PdRuHf2 in Fm-3m by r2SCAN → formation energy -0.7 eV per atom
ordered Hg0.25Zn0.75S0.5Te0.5 in P3m1 by SG4 → shear modulus (Hill average) 17.55 GPa, Young's modulus (Hill average) 47.54 GPa, elastic constant C11 77.13 GPa, elastic constant C12 41.73 GPa, elastic constant C13 36.57 GPa, elastic constant C33 109.6 GPa
Rb2CsAsF6 in R3, constrained to the CsRb2SbF6 lattice by HSE06 → calculated band gap 6.1 eV
BaSrCo3O5 in Amm2 by PBEsol → density 5.959 g/cm³, mean distance to the nearest neighbour 2.001 Å, lattice constant a 3.803 Å, lattice constant b 3.764 Å, lattice constant c 18.75 Å, mean distance from the Co site to its 4 nearest neighbours 1.862 Å
MgTi2CSn in P4/mmm by r2SCAN → volume 16 Å³ per atom
Au2MgSrSi2 in P-3m1 by PET-OMAD-S (machine-learned potential) → bulk modulus 76 GPa
BaSeSO6 in R3, biaxial ε∥ = -0.8%, (0001) plane by r2SCAN+D3(BJ) → energy relative to the unstrained cell 0.223 meV/atom, mean in-plane stress, positive in tension -0.259 GPa
Cr3V in Immm by r2SCAN → lattice constant a 2.862 Å, lattice constant b 4.043 Å, lattice constant c 8.104 Å, density 7.330 g/cm³, mean distance to the nearest neighbour 2.462 Å